Compound & Symmetry & Functional & Remark & Calculated energy difference ΔE (absorption onset minus band gap) [eV] & Threshold energy for direct absorption of 10 per micrometer [eV] & Direct absorption coefficient at 589 nm [per μm] & Photovoltaic efficiency limit of a 0.5 μm film from direct optical transitions [%] \\
\hline
NaLa$_5$Se$_8$ & No. 82 & r2SCAN+rVV10 shifted to the HSE06 gap & - & 0.23 & 2.97 & 0.00 & 10.7 \\
Rb$_2$KAlAs$_2$ & No. 72 & r2SCAN+rVV10 shifted to the HSE06 gap & - & 0.47 & 2.43 & 5.2 & 18.8 \\
BaYAuS$_3$ & No. 63 & r2SCAN shifted to the HSE06 gap & - & 0.31 & 3.54 & 0.00 & 6.5 \\
NdSmCl$_3$ & No. 12 & r2SCAN+rVV10 shifted to the HSE06 gap & 4f levels left out & 0.04 & 1.39 & 23 & 31.7 \\
MgTi$_2$O$_4$ & No. 74 & r2SCAN+U shifted to the HSE06 gap & - & 0.11 & 2.70 & 0.00 & 14.6 \\
BaIn2As2 & P21/m & r2SCAN+rVV10 shifted to the HSE06 gap & - & 0.50 & 1.93 & 15 & 14.6 \\
KLuTe$_2$ & No. 166 & r2SCAN shifted to the HSE06 gap + spin-orbit coupling & - & 1.14 & 2.98 & 0.00 & 3.7 \\
Bi$_2$MgTe$_4$ & No. 166 & r2SCAN shifted to the HSE06 gap + spin-orbit coupling & - & 0.10 & 1.14 & 45 & 7.5 \\